Relaxed structures from a DFT study of these cases:
- a 2-atom Mn cluster on TiN(111), with a full layer of F in the places of the next N
- a single Mn adatom on TiN(111), with a full layer of F in the places of the next N
- a 3-atom Mn cluster on TiN(111), with a full layer of F in the places of the next N
- a 4-atom Mn cluster on TiN(111), with a full layer of F in the places of the next N
- a 5-atom Mn cluster on TiN(111), with a full layer of F in the places of the next N
- a 6-atom Mn cluster on TiN(111), with a full layer of F in the places of the next N

They can include metastable forms and reference structures, such as a clean host or a free molecule. Learned potentials proposed many of the starting structures, and made any amorphous part.

A slab (F12Mn3N36O12Ti48, net moment 15.6 μB), relaxed in r2SCAN+rVV10 with the first 48 atoms held:
111
Lattice="10.3475 0 0 -5.1737 8.9612 0 0 0 27.9" pbc="T T F"
O 1.725 0 2
O 6.898 0 2
O -0.862 1.494 2
O 4.311 1.494 2
O 1.725 2.987 2
O 6.898 2.987 2
O -0.862 4.481 2
O 4.311 4.481 2
O -3.449 5.974 2
O 1.725 5.974 2
O -0.862 7.468 2
O 4.311 7.468 2
Ti 3.449 0 2.95
Ti 8.623 0 2.95
Ti 0.862 1.494 2.95
Ti 6.036 1.494 2.95
Ti -1.725 2.987 2.95
Ti 3.449 2.987 2.95
Ti 0.862 4.481 2.95
Ti 6.036 4.481 2.95
Ti -1.725 5.974 2.95
Ti 3.449 5.974 2.95
Ti -4.312 7.468 2.95
Ti 0.862 7.468 2.95
N 0 0 4.17
N 5.174 0 4.17
N 2.587 1.494 4.17
N 7.761 1.494 4.17
N 0 2.987 4.17
N 5.174 2.987 4.17
N -2.587 4.481 4.17
N 2.587 4.481 4.17
N 0 5.974 4.17
N 5.174 5.974 4.17
N -2.587 7.468 4.17
N 2.587 7.468 4.17
Ti 1.725 0 5.389
Ti 6.898 0 5.389
Ti -0.862 1.494 5.389
Ti 4.311 1.494 5.389
Ti 1.725 2.987 5.389
Ti 6.898 2.987 5.389
Ti -0.862 4.481 5.389
Ti 4.311 4.481 5.389
Ti -3.449 5.974 5.389
Ti 1.725 5.974 5.389
Ti -0.862 7.468 5.389
Ti 4.311 7.468 5.389
N 3.449 0 6.625
N 8.623 0 6.626
N 0.861 1.494 6.625
N 6.035 1.492 6.625
N 3.449 2.988 6.626
N 8.622 2.986 6.625
N 0.862 4.481 6.625
N 6.036 4.48 6.625
N -1.725 5.974 6.627
N 3.45 5.974 6.625
N -4.311 7.467 6.625
N 0.862 7.468 6.626
Ti 0.004 0.001 7.874
Ti 2.586 1.493 7.873
Ti 7.759 1.492 7.873
Ti -0.003 2.989 7.873
Ti 5.173 2.985 7.873
Ti 2.586 4.484 7.874
Ti 7.76 4.478 7.875
Ti -0.001 5.978 7.874
Ti 5.176 5.973 7.872
Ti -2.584 7.469 7.874
Ti 2.588 7.466 7.873
Ti -0.003 8.957 7.876
N 6.896 0.001 9.088
N -0.863 1.495 9.084
N 4.313 1.493 9.085
N 1.725 2.984 9.08
N 6.9 2.99 9.073
N -0.861 4.478 9.084
N 4.312 4.481 9.084
N 1.725 5.972 9.079
N 6.896 5.975 9.086
N -0.862 7.469 9.101
N 4.308 7.466 9.078
N -3.451 8.96 9.079
Ti 3.435 0.017 10.155
Ti 8.627 0.001 10.17
Ti 0.862 1.489 10.169
Ti 6.048 1.517 10.162
Ti 3.451 2.989 10.171
Ti 8.617 2.984 10.172
Ti 0.873 4.468 10.159
Ti 6.035 4.473 10.171
Ti -1.733 5.957 10.153
Ti 3.447 5.973 10.169
Ti 0.883 7.462 10.155
Ti 6.016 7.472 10.158
F 2.587 1.49 11.444
F 7.755 1.49 11.442
F 0.002 2.993 11.433
F 5.173 2.981 11.444
F -2.581 4.492 11.446
F 2.579 4.482 11.443
F 5.178 5.979 11.434
F 2.584 7.467 11.443
F -5.168 8.956 11.445
F 5.177 0.006 11.5
F 0.001 5.96 11.522
F -2.6 7.463 11.519
Mn 0.105 6.066 13.781
Mn -2.573 7.604 13.776
Mn -0.079 8.818 13.8

A slab (F12Mn3N36O12Ti48, net moment 4 μB), relaxed in r2SCAN+rVV10 with the first 48 atoms held:
111
Lattice="10.3475 0 0 -5.1737 8.9612 0 0 0 27.9" pbc="T T F"
O 1.725 0 2
O 6.898 0 2
O -0.862 1.494 2
O 4.311 1.494 2
O 1.725 2.987 2
O 6.898 2.987 2
O -0.862 4.481 2
O 4.311 4.481 2
O -3.449 5.974 2
O 1.725 5.974 2
O -0.862 7.468 2
O 4.311 7.468 2
Ti 3.449 0 2.95
Ti 8.623 0 2.95
Ti 0.862 1.494 2.95
Ti 6.036 1.494 2.95
Ti -1.725 2.987 2.95
Ti 3.449 2.987 2.95
Ti 0.862 4.481 2.95
Ti 6.036 4.481 2.95
Ti -1.725 5.974 2.95
Ti 3.449 5.974 2.95
Ti -4.312 7.468 2.95
Ti 0.862 7.468 2.95
N 0 0 4.17
N 5.174 0 4.17
N 2.587 1.494 4.17
N 7.761 1.494 4.17
N 0 2.987 4.17
N 5.174 2.987 4.17
N -2.587 4.481 4.17
N 2.587 4.481 4.17
N 0 5.974 4.17
N 5.174 5.974 4.17
N -2.587 7.468 4.17
N 2.587 7.468 4.17
Ti 1.725 0 5.389
Ti 6.898 0 5.389
Ti -0.862 1.494 5.389
Ti 4.311 1.494 5.389
Ti 1.725 2.987 5.389
Ti 6.898 2.987 5.389
Ti -0.862 4.481 5.389
Ti 4.311 4.481 5.389
Ti -3.449 5.974 5.389
Ti 1.725 5.974 5.389
Ti -0.862 7.468 5.389
Ti 4.311 7.468 5.389
N 8.62 0.003 6.622
N 0.863 1.495 6.634
N 6.04 1.494 6.624
N 3.448 2.993 6.625
N 8.62 2.985 6.624
N 0.868 4.483 6.625
N 6.037 4.48 6.637
N -1.726 5.977 6.624
N 3.446 5.969 6.625
N -4.307 7.467 6.622
N 0.861 7.469 6.637
N -1.725 8.957 6.624
Ti 5.171 0.009 7.874
Ti 2.6 1.498 7.866
Ti 7.761 1.492 7.868
Ti -0.003 3.001 7.866
Ti 5.17 2.979 7.869
Ti -2.578 4.483 7.874
Ti 2.584 4.477 7.873
Ti -0.005 5.966 7.869
Ti 5.169 5.983 7.868
Ti -2.589 7.467 7.867
Ti 2.597 7.468 7.868
Ti 5.168 8.951 7.865
N 4.318 1.485 8.998
N -0.873 4.482 8.998
N 4.319 7.481 8.992
N 6.904 0.017 9.114
N 9.462 1.49 9.101
N 1.737 3.009 9.127
N 6.916 2.975 9.116
N 4.289 4.473 9.124
N -3.438 5.988 9.114
N 1.729 5.951 9.124
N -0.881 7.477 9.116
N -3.44 8.94 9.101
Ti 0.854 1.479 10.121
Ti 3.483 0.068 10.188
Ti 5.957 1.5 10.189
Ti 3.506 2.893 10.175
Ti -1.682 3.051 10.188
Ti 0.752 4.482 10.176
Ti 6.037 4.482 10.172
Ti -1.68 5.909 10.189
Ti 3.506 6.074 10.163
Ti 0.863 7.469 10.172
Ti 5.96 7.459 10.182
Ti 3.48 8.891 10.182
F 7.77 1.495 11.363
F -2.59 7.477 11.363
F 0.031 0.054 11.485
F 5.168 3.024 11.491
F 2.619 4.537 11.475
F 7.733 4.476 11.473
F 5.168 5.949 11.487
F 0.034 5.988 11.49
F 2.568 7.45 11.487
F 0.01 8.936 11.473
F 2.456 1.528 11.592
F 0.096 2.89 11.593
Mn 1.283 2.218 13.333
Mn 2.609 4.508 13.53
Mn 1.899 3.216 15.597

A slab (F12Mn3N36O12Ti48, net moment 3.3 μB), relaxed in r2SCAN+rVV10 with the first 48 atoms held:
111
Lattice="10.3475 0 0 -5.1737 8.9612 0 0 0 27.9" pbc="T T F"
O 1.725 0 2
O 6.898 0 2
O -0.862 1.494 2
O 4.311 1.494 2
O 1.725 2.987 2
O 6.898 2.987 2
O -0.862 4.481 2
O 4.311 4.481 2
O -3.449 5.974 2
O 1.725 5.974 2
O -0.862 7.468 2
O 4.311 7.468 2
Ti 3.449 0 2.95
Ti 8.623 0 2.95
Ti 0.862 1.494 2.95
Ti 6.036 1.494 2.95
Ti -1.725 2.987 2.95
Ti 3.449 2.987 2.95
Ti 0.862 4.481 2.95
Ti 6.036 4.481 2.95
Ti -1.725 5.974 2.95
Ti 3.449 5.974 2.95
Ti -4.312 7.468 2.95
Ti 0.862 7.468 2.95
N 0 0 4.17
N 5.174 0 4.17
N 2.587 1.494 4.17
N 7.761 1.494 4.17
N 0 2.987 4.17
N 5.174 2.987 4.17
N -2.587 4.481 4.17
N 2.587 4.481 4.17
N 0 5.974 4.17
N 5.174 5.974 4.17
N -2.587 7.468 4.17
N 2.587 7.468 4.17
Ti 1.725 0 5.389
Ti 6.898 0 5.389
Ti -0.862 1.494 5.389
Ti 4.311 1.494 5.389
Ti 1.725 2.987 5.389
Ti 6.898 2.987 5.389
Ti -0.862 4.481 5.389
Ti 4.311 4.481 5.389
Ti -3.449 5.974 5.389
Ti 1.725 5.974 5.389
Ti -0.862 7.468 5.389
Ti 4.311 7.468 5.389
N 8.626 0.008 6.618
N 0.863 1.494 6.617
N 6.036 1.503 6.624
N -1.724 2.996 6.624
N 3.448 2.99 6.624
N 0.854 4.481 6.615
N 6.033 4.481 6.626
N -1.723 5.965 6.624
N 3.448 5.972 6.624
N 0.863 7.467 6.617
N 6.036 7.459 6.624
N -1.722 8.954 6.618
Ti 5.181 0.004 7.855
Ti 2.591 1.474 7.855
Ti 7.767 1.503 7.851
Ti 0.011 2.985 7.869
Ti 5.165 3.005 7.878
Ti 2.569 4.481 7.857
Ti 7.738 4.481 7.881
Ti 0.01 5.976 7.869
Ti 5.165 5.957 7.878
Ti -2.581 7.458 7.851
Ti 2.591 7.487 7.854
Ti -5.166 8.957 7.854
N 1.723 0.012 9.064
N -0.864 1.501 9.064
N 4.309 1.488 9.07
N 1.717 3.004 9.07
N 6.892 3.001 9.114
N -0.86 4.481 9.051
N 4.364 4.481 9.135
N 1.717 5.957 9.071
N 6.892 5.96 9.113
N -0.864 7.46 9.064
N 4.309 7.473 9.069
N 1.723 8.95 9.064
Ti 6.047 1.472 10.148
Ti 3.425 2.985 10.145
Ti 3.424 5.976 10.144
Ti -4.3 7.489 10.148
Ti 8.619 0.022 10.151
Ti 0.844 1.542 10.198
Ti -1.696 3.016 10.203
Ti -1.697 5.946 10.203
Ti 0.843 7.417 10.199
Ti -1.729 8.939 10.151
Ti 0.808 4.48 10.293
Ti 6.171 4.48 10.444
F 5.172 0.019 11.388
F 2.618 1.449 11.369
F 7.715 1.428 11.409
F 5.074 2.837 11.359
F 2.707 4.481 11.387
F 5.074 6.125 11.358
F -2.632 7.533 11.41
F 2.617 7.512 11.37
F 5.172 8.942 11.388
Mn 0.045 3.103 12.494
Mn -2.055 4.483 12.543
F 6.422 4.481 12.482
Mn 0.051 5.864 12.493
F 1.258 2.594 13.676
F 1.266 6.33 13.69

A slab (F12Mn3N36O12Ti48, net moment 15.2 μB), relaxed in RPBE with the first 48 atoms held:
111
Lattice="10.3475 0 0 -5.1737 8.9612 0 0 0 27.9" pbc="T T F"
O 1.725 0 2
O 6.898 0 2
O -0.862 1.494 2
O 4.311 1.494 2
O 1.725 2.987 2
O 6.898 2.987 2
O -0.862 4.481 2
O 4.311 4.481 2
O -3.449 5.974 2
O 1.725 5.974 2
O -0.862 7.468 2
O 4.311 7.468 2
Ti 3.449 0 2.95
Ti 8.623 0 2.95
Ti 0.862 1.494 2.95
Ti 6.036 1.494 2.95
Ti -1.725 2.987 2.95
Ti 3.449 2.987 2.95
Ti 0.862 4.481 2.95
Ti 6.036 4.481 2.95
Ti -1.725 5.974 2.95
Ti 3.449 5.974 2.95
Ti -4.312 7.468 2.95
Ti 0.862 7.468 2.95
N 0 0 4.17
N 5.174 0 4.17
N 2.587 1.494 4.17
N 7.761 1.494 4.17
N 0 2.987 4.17
N 5.174 2.987 4.17
N -2.587 4.481 4.17
N 2.587 4.481 4.17
N 0 5.974 4.17
N 5.174 5.974 4.17
N -2.587 7.468 4.17
N 2.587 7.468 4.17
Ti 1.725 0 5.389
Ti 6.898 0 5.389
Ti -0.862 1.494 5.389
Ti 4.311 1.494 5.389
Ti 1.725 2.987 5.389
Ti 6.898 2.987 5.389
Ti -0.862 4.481 5.389
Ti 4.311 4.481 5.389
Ti -3.449 5.974 5.389
Ti 1.725 5.974 5.389
Ti -0.862 7.468 5.389
Ti 4.311 7.468 5.389
N 8.621 0.003 6.658
N 0.863 1.494 6.668
N 6.039 1.493 6.658
N 3.448 2.99 6.658
N 8.621 2.985 6.659
N 0.866 4.481 6.658
N 6.036 4.481 6.668
N -1.726 5.978 6.658
N 3.448 5.971 6.659
N -4.308 7.468 6.658
N 0.862 7.468 6.668
N -1.726 8.959 6.658
Ti 5.168 0.01 7.922
Ti 2.599 1.495 7.922
Ti 7.761 1.494 7.927
Ti -0.006 2.998 7.922
Ti 5.169 2.977 7.922
Ti -2.574 4.481 7.922
Ti 2.587 4.48 7.926
Ti -0.006 5.964 7.922
Ti 5.169 5.985 7.922
Ti -2.587 7.468 7.926
Ti 2.598 7.468 7.922
Ti 5.167 8.952 7.922
N 4.311 1.494 9.103
N -0.862 4.482 9.104
N 4.312 7.468 9.102
N 6.904 0.01 9.181
N 9.475 1.494 9.182
N 1.73 2.997 9.182
N 6.904 2.978 9.181
N 4.3 4.481 9.181
N -3.443 5.985 9.181
N 1.73 5.963 9.181
N -0.875 7.467 9.181
N -3.444 8.952 9.181
Ti 3.48 0.053 10.276
Ti 0.865 1.492 10.27
Ti 5.974 1.493 10.275
Ti 3.479 2.935 10.277
Ti -1.695 3.039 10.272
Ti 0.804 4.482 10.276
Ti 6.034 4.482 10.268
Ti -1.695 5.925 10.277
Ti 3.479 6.028 10.276
Ti 0.862 7.468 10.269
Ti 5.975 7.468 10.277
Ti 3.48 8.907 10.275
F 7.762 1.496 11.529
F 2.587 4.481 11.519
F -2.587 7.469 11.518
F 0.007 0.017 11.612
F 2.568 1.494 11.611
F 0.007 2.973 11.638
F 5.185 3.003 11.612
F 7.744 4.479 11.631
F 0.009 5.989 11.61
F 5.183 5.958 11.611
F 2.571 7.469 11.61
F 0.009 8.948 11.609
Mn -0.017 2.995 14.89
Mn 7.787 4.295 15.025
Mn 7.972 1.533 15.349

A slab (F12Mn3N36O12Ti48, net moment 5.3 μB), relaxed in PBEsol with the first 48 atoms held:
111
Lattice="10.3475 0 0 -5.1737 8.9612 0 0 0 27.9" pbc="T T F"
O 1.725 0 2
O 6.898 0 2
O -0.862 1.494 2
O 4.311 1.494 2
O 1.725 2.987 2
O 6.898 2.987 2
O -0.862 4.481 2
O 4.311 4.481 2
O -3.449 5.974 2
O 1.725 5.974 2
O -0.862 7.468 2
O 4.311 7.468 2
Ti 3.449 0 2.95
Ti 8.623 0 2.95
Ti 0.862 1.494 2.95
Ti 6.036 1.494 2.95
Ti -1.725 2.987 2.95
Ti 3.449 2.987 2.95
Ti 0.862 4.481 2.95
Ti 6.036 4.481 2.95
Ti -1.725 5.974 2.95
Ti 3.449 5.974 2.95
Ti -4.312 7.468 2.95
Ti 0.862 7.468 2.95
N 0 0 4.17
N 5.174 0 4.17
N 2.587 1.494 4.17
N 7.761 1.494 4.17
N 0 2.987 4.17
N 5.174 2.987 4.17
N -2.587 4.481 4.17
N 2.587 4.481 4.17
N 0 5.974 4.17
N 5.174 5.974 4.17
N -2.587 7.468 4.17
N 2.587 7.468 4.17
Ti 1.725 0 5.389
Ti 6.898 0 5.389
Ti -0.862 1.494 5.389
Ti 4.311 1.494 5.389
Ti 1.725 2.987 5.389
Ti 6.898 2.987 5.389
Ti -0.862 4.481 5.389
Ti 4.311 4.481 5.389
Ti -3.449 5.974 5.389
Ti 1.725 5.974 5.389
Ti -0.862 7.468 5.389
Ti 4.311 7.468 5.389
N 3.449 0 6.61
N 8.62 0.002 6.613
N 0.862 1.497 6.614
N 6.038 1.493 6.613
N -1.725 2.988 6.615
N 3.451 2.988 6.613
N 0.862 4.479 6.613
N 6.038 4.482 6.614
N -1.726 5.973 6.614
N 3.449 5.974 6.61
N -4.312 7.47 6.612
N 0.861 7.466 6.613
Ti -0.004 0.005 7.848
Ti 2.591 1.494 7.846
Ti 2.589 4.481 7.846
Ti -0.004 5.967 7.85
Ti 5.173 5.978 7.846
Ti -2.589 7.47 7.846
Ti 2.586 7.465 7.846
Ti -0.002 8.96 7.846
Ti 7.761 1.498 7.852
Ti -0.003 2.99 7.852
Ti 5.181 2.986 7.85
Ti -2.584 4.478 7.854
N 4.308 1.494 9.04
N 4.306 4.482 9.046
N 1.727 5.976 9.044
N -0.862 7.473 9.046
N 4.313 7.463 9.038
N -3.445 8.957 9.043
N 6.9 0.003 9.061
N -0.866 1.499 9.067
N 1.723 2.988 9.061
N 6.905 2.988 9.072
N -0.866 4.476 9.068
N -3.449 5.975 9.061
Ti 3.45 0.008 10.124
Ti 0.877 1.469 10.114
Ti 6.005 1.493 10.117
Ti -1.718 2.982 10.121
Ti 3.455 2.983 10.124
Ti 0.874 4.504 10.117
Ti 6.006 4.484 10.116
Ti -1.711 5.999 10.116
Ti 3.447 5.98 10.124
Ti 0.861 7.463 10.124
Ti 6.029 7.474 10.123
Ti 3.465 8.933 10.114
F -0.002 0.004 11.41
F 5.177 0.001 11.397
F 2.58 1.496 11.401
F 5.175 2.99 11.409
F 2.585 4.479 11.392
F -0.002 5.976 11.409
F 5.175 5.975 11.4
F -2.588 7.468 11.395
F 2.588 7.474 11.401
F 7.739 1.42 11.486
F 0.075 2.969 11.489
F -2.656 4.601 11.535
Mn 7.799 1.847 13.646
Mn -2.444 4.232 13.6
Mn -0.326 3.124 13.653

A slab (F12Mn3N36O12Ti48, net moment 4 μB), relaxed in RPBE with the first 48 atoms held:
111
Lattice="10.3475 0 0 -5.1737 8.9612 0 0 0 27.9" pbc="T T F"
O 1.725 0 2
O 6.898 0 2
O -0.862 1.494 2
O 4.311 1.494 2
O 1.725 2.987 2
O 6.898 2.987 2
O -0.862 4.481 2
O 4.311 4.481 2
O -3.449 5.974 2
O 1.725 5.974 2
O -0.862 7.468 2
O 4.311 7.468 2
Ti 3.449 0 2.95
Ti 8.623 0 2.95
Ti 0.862 1.494 2.95
Ti 6.036 1.494 2.95
Ti -1.725 2.987 2.95
Ti 3.449 2.987 2.95
Ti 0.862 4.481 2.95
Ti 6.036 4.481 2.95
Ti -1.725 5.974 2.95
Ti 3.449 5.974 2.95
Ti -4.312 7.468 2.95
Ti 0.862 7.468 2.95
N 0 0 4.17
N 5.174 0 4.17
N 2.587 1.494 4.17
N 7.761 1.494 4.17
N 0 2.987 4.17
N 5.174 2.987 4.17
N -2.587 4.481 4.17
N 2.587 4.481 4.17
N 0 5.974 4.17
N 5.174 5.974 4.17
N -2.587 7.468 4.17
N 2.587 7.468 4.17
Ti 1.725 0 5.389
Ti 6.898 0 5.389
Ti -0.862 1.494 5.389
Ti 4.311 1.494 5.389
Ti 1.725 2.987 5.389
Ti 6.898 2.987 5.389
Ti -0.862 4.481 5.389
Ti 4.311 4.481 5.389
Ti -3.449 5.974 5.389
Ti 1.725 5.974 5.389
Ti -0.862 7.468 5.389
Ti 4.311 7.468 5.389
N 8.62 0.002 6.657
N 0.863 1.494 6.668
N 6.039 1.494 6.659
N 3.448 2.993 6.66
N 8.621 2.985 6.658
N 0.867 4.482 6.66
N 6.037 4.481 6.671
N -1.726 5.978 6.659
N 3.446 5.969 6.659
N -4.308 7.466 6.657
N 0.862 7.469 6.671
N -1.726 8.959 6.659
Ti 5.17 0.011 7.922
Ti 2.598 1.498 7.917
Ti 7.763 1.494 7.923
Ti -0.002 2.999 7.917
Ti 5.17 2.98 7.918
Ti -2.576 4.483 7.922
Ti 2.585 4.478 7.931
Ti -0.004 5.968 7.918
Ti 5.166 5.981 7.918
Ti -2.588 7.47 7.922
Ti 2.596 7.465 7.918
Ti 5.168 8.951 7.916
N 4.313 1.489 9.078
N -0.867 4.48 9.078
N 4.316 7.475 9.073
N 6.904 0.015 9.19
N 9.47 1.492 9.184
N 1.736 3.006 9.209
N 6.914 2.976 9.193
N 4.291 4.474 9.205
N -3.439 5.987 9.19
N 1.729 5.953 9.205
N -0.88 7.475 9.193
N -3.443 8.947 9.184
Ti 0.856 1.483 10.242
Ti 3.486 0.061 10.284
Ti 5.956 1.497 10.285
Ti 3.505 2.901 10.277
Ti -1.69 3.05 10.284
Ti 0.76 4.486 10.277
Ti 6.039 4.482 10.274
Ti -1.682 5.907 10.285
Ti 3.503 6.067 10.272
Ti 0.862 7.471 10.274
Ti 5.963 7.461 10.277
Ti 3.48 8.894 10.277
F 7.77 1.496 11.52
F -2.59 7.478 11.519
F 0.022 0.039 11.639
F 5.166 3.013 11.644
F 7.742 4.476 11.632
F 0.025 5.98 11.643
F 5.176 5.96 11.637
F 2.573 7.462 11.637
F 0.005 8.943 11.632
F 2.618 4.534 11.699
F 2.477 1.538 11.768
F 0.095 2.914 11.771
Mn 1.271 2.201 13.628
Mn 2.582 4.453 13.835
Mn 1.855 3.182 15.856

A slab (F12Mn3N36O12Ti48, net moment 4 μB), relaxed in PBEsol with the first 48 atoms held:
111
Lattice="10.3475 0 0 -5.1737 8.9612 0 0 0 27.9" pbc="T T F"
O 1.725 0 2
O 6.898 0 2
O -0.862 1.494 2
O 4.311 1.494 2
O 1.725 2.987 2
O 6.898 2.987 2
O -0.862 4.481 2
O 4.311 4.481 2
O -3.449 5.974 2
O 1.725 5.974 2
O -0.862 7.468 2
O 4.311 7.468 2
Ti 3.449 0 2.95
Ti 8.623 0 2.95
Ti 0.862 1.494 2.95
Ti 6.036 1.494 2.95
Ti -1.725 2.987 2.95
Ti 3.449 2.987 2.95
Ti 0.862 4.481 2.95
Ti 6.036 4.481 2.95
Ti -1.725 5.974 2.95
Ti 3.449 5.974 2.95
Ti -4.312 7.468 2.95
Ti 0.862 7.468 2.95
N 0 0 4.17
N 5.174 0 4.17
N 2.587 1.494 4.17
N 7.761 1.494 4.17
N 0 2.987 4.17
N 5.174 2.987 4.17
N -2.587 4.481 4.17
N 2.587 4.481 4.17
N 0 5.974 4.17
N 5.174 5.974 4.17
N -2.587 7.468 4.17
N 2.587 7.468 4.17
Ti 1.725 0 5.389
Ti 6.898 0 5.389
Ti -0.862 1.494 5.389
Ti 4.311 1.494 5.389
Ti 1.725 2.987 5.389
Ti 6.898 2.987 5.389
Ti -0.862 4.481 5.389
Ti 4.311 4.481 5.389
Ti -3.449 5.974 5.389
Ti 1.725 5.974 5.389
Ti -0.862 7.468 5.389
Ti 4.311 7.468 5.389
N 8.62 0.001 6.611
N 0.863 1.494 6.617
N 6.038 1.494 6.613
N 3.449 2.991 6.614
N 8.622 2.986 6.612
N 0.866 4.483 6.614
N 6.038 4.48 6.621
N -1.725 5.976 6.613
N 3.447 5.97 6.613
N -4.309 7.466 6.611
N 0.86 7.469 6.621
N -1.725 8.96 6.612
Ti 2.596 1.497 7.845
Ti 7.763 1.494 7.845
Ti -0.002 2.997 7.845
Ti 5.172 2.981 7.848
Ti -0.005 5.97 7.848
Ti 5.169 5.978 7.847
Ti -2.588 7.47 7.845
Ti 2.592 7.465 7.847
Ti 5.168 8.951 7.842
Ti 5.168 0.011 7.853
Ti -2.574 4.481 7.852
Ti 2.586 4.48 7.853
N 4.312 1.489 9.004
N -0.867 4.479 9.004
N 4.318 7.479 8.993
N 6.902 0.01 9.071
N 9.469 1.494 9.06
N 1.733 3.001 9.087
N 6.91 2.979 9.073
N 4.296 4.476 9.082
N -3.442 5.982 9.071
N 1.728 5.958 9.082
N -0.875 7.474 9.073
N -3.441 8.948 9.06
Ti 3.474 0.029 10.133
Ti 0.85 1.473 10.08
Ti 5.987 1.495 10.136
Ti 3.494 2.928 10.123
Ti -1.712 3.024 10.133
Ti 0.789 4.49 10.123
Ti 6.038 4.481 10.129
Ti -1.699 5.932 10.136
Ti 3.493 6.05 10.116
Ti 0.862 7.469 10.129
Ti 5.992 7.465 10.128
Ti 3.469 8.922 10.128
F 0.021 0.036 11.427
F 7.767 1.495 11.351
F 5.165 3.006 11.43
F 7.749 4.476 11.418
F 0.021 5.976 11.431
F 5.174 5.967 11.421
F -2.589 7.474 11.351
F 2.581 7.464 11.421
F 0.002 8.949 11.418
F 2.469 1.535 11.543
F 0.095 2.906 11.543
F 2.629 4.554 11.492
Mn 1.284 2.225 13.238
Mn 2.532 4.389 13.501
Mn 1.809 3.123 15.355

A slab (F12Mn4N36O12Ti48, net moment 1 μB), relaxed in r2SCAN+rVV10 with the first 48 atoms held:
112
Lattice="10.3475 0 0 -5.1737 8.9612 0 0 0 27.9" pbc="T T F"
O 1.725 0 2
O 6.898 0 2
O -0.862 1.494 2
O 4.311 1.494 2
O 1.725 2.987 2
O 6.898 2.987 2
O -0.862 4.481 2
O 4.311 4.481 2
O -3.449 5.974 2
O 1.725 5.974 2
O -0.862 7.468 2
O 4.311 7.468 2
Ti 3.449 0 2.95
Ti 8.623 0 2.95
Ti 0.862 1.494 2.95
Ti 6.036 1.494 2.95
Ti -1.725 2.987 2.95
Ti 3.449 2.987 2.95
Ti 0.862 4.481 2.95
Ti 6.036 4.481 2.95
Ti -1.725 5.974 2.95
Ti 3.449 5.974 2.95
Ti -4.312 7.468 2.95
Ti 0.862 7.468 2.95
N 0 0 4.17
N 5.174 0 4.17
N 2.587 1.494 4.17
N 7.761 1.494 4.17
N 0 2.987 4.17
N 5.174 2.987 4.17
N -2.587 4.481 4.17
N 2.587 4.481 4.17
N 0 5.974 4.17
N 5.174 5.974 4.17
N -2.587 7.468 4.17
N 2.587 7.468 4.17
Ti 1.725 0 5.389
Ti 6.898 0 5.389
Ti -0.862 1.494 5.389
Ti 4.311 1.494 5.389
Ti 1.725 2.987 5.389
Ti 6.898 2.987 5.389
Ti -0.862 4.481 5.389
Ti 4.311 4.481 5.389
Ti -3.449 5.974 5.389
Ti 1.725 5.974 5.389
Ti -0.862 7.468 5.389
Ti 4.311 7.468 5.389
N 3.451 0.004 6.635
N 8.628 0.002 6.624
N 0.863 1.493 6.62
N 6.034 1.499 6.625
N -1.723 2.991 6.635
N 3.455 2.988 6.625
N 0.862 4.486 6.624
N 6.036 4.48 6.621
N -1.72 5.975 6.625
N 3.452 5.978 6.635
N -4.313 7.473 6.625
N 0.862 7.468 6.62
Ti 0.003 0.008 7.868
Ti 2.576 1.506 7.869
Ti 7.753 1.485 7.867
Ti 0.015 2.986 7.87
Ti 5.179 2.997 7.873
Ti 2.584 4.47 7.868
Ti 7.75 4.494 7.869
Ti 0.005 5.981 7.868
Ti 5.191 5.971 7.868
Ti -2.593 7.458 7.867
Ti 2.579 7.48 7.87
Ti 0.015 8.958 7.87
N 1.723 2.985 9.017
N -3.45 5.973 9.013
N 1.724 8.959 9.016
N 1.71 0.001 9.105
N -0.847 1.478 9.096
N 4.321 1.51 9.116
N 6.884 2.998 9.111
N -0.856 4.494 9.121
N 4.327 4.474 9.11
N 1.703 5.98 9.097
N -0.854 7.456 9.104
N 4.319 7.48 9.121
Ti 3.45 0.001 10.164
Ti 8.547 0.021 10.183
Ti 6.09 1.438 10.183
Ti 0.901 1.551 10.179
Ti 3.374 3.006 10.183
Ti 8.631 2.953 10.156
Ti 0.917 4.425 10.182
Ti 6.064 4.533 10.173
Ti -1.787 5.995 10.171
Ti 3.417 5.964 10.156
Ti -4.263 7.423 10.172
Ti 0.892 7.53 10.179
F 5.183 3.003 11.375
F -0.007 5.976 11.367
F -5.169 8.956 11.367
F 5.146 0.011 11.467
F 2.61 1.475 11.467
F 7.779 1.533 11.501
F -0.027 2.996 11.466
F 2.612 4.516 11.5
F 2.608 7.449 11.465
F -2.509 4.415 11.584
F 5.078 6.01 11.587
F -2.559 7.517 11.551
Mn -2.625 4.578 13.677
Mn 5.28 5.989 13.679
Mn -2.687 7.293 13.986
Mn 6.738 5.691 15.846
